Computed values

Within DFT-r2SCAN, Se-decorated O vacancy near the interface of amorphous SiO₂ on amorphous InGaZnO₄ (interface model 2) (z = 1.2 Å into amorphous InGaZnO₄, with z = 0 at interface 1) (remark: one site in one model; the defect moves or rebonds away from this site; a nearby site is lower; a lower structure may be missing; not checked against measurements) is found to have a binding energy of Se relative to a free Se atom (positive if bound), Fermi level at the CBM of amorphous InGaZnO₄ of 3.85 eV.